Computed values

RbKSr₆ intermetallic [P-6m2] by DFT-PBEsol → mean atomic volume 57.0 A^3/atom
Na₆SO₅ [P3] by DFT (r2SCAN) → mean atomic volume 13.8 A^3/atom
SnCuO2 [P4mm] by rVV10 → mean atomic volume 16.2 A^3/atom
L12 Cu₃Pt by PET-OMAD-S (machine-learned potential) → mean atomic volume 12.3 A^3/atom
Ga3Al2InN6 [P31m] by SevenNet-0+D3(BJ) (machine-learned potential) → mean atomic volume 11.7 A^3/atom
BeZnSe2 [P3m1] by DFT-PBE → mean atomic volume 20.4 A^3/atom
TiZnO₂Cl₂ [Pmm2] by PBE+D3(BJ) → mean atomic volume 16.7 A^3/atom
ZnBe₃S₂Te₂ [R3m] by PET-OMat-S+D3(BJ) (machine-learned potential) → mean atomic volume 19.2 A^3/atom
YTaMoW3 [R3m] by MACE-MPA-0 (machine-learned potential) → mean atomic volume 18.6 A^3/atom
BaSrTi2O6 [P4/mmm] by DFT-PBEsol → mean atomic volume 12.2 A^3/atom
Ge₂SnSi₅ [R3m] by GFN1-xTB (tight binding) → mean atomic volume 23.7 A^3/atom
NbTiC2 [P4/mmm] by DFT (r2SCAN) → mean atomic volume 10.7 A^3/atom
lanthanum palladium antimonide LaPd₂Sb₂ [P4/nmm] by PET-OMat-S (machine-learned potential) → mean atomic volume 23.3 A^3/atom
In2AlP3 [Cc] by DFT-PBEsol → mean atomic volume 23.6 A^3/atom
VSnS4 [C2/m] by rVV10 → mean atomic volume 20.9 A^3/atom
Ga₃PAs₂ [P6₃mc] by PET-MAD-S 1.6 (machine-learned potential) → mean atomic volume 21.9 A^3/atom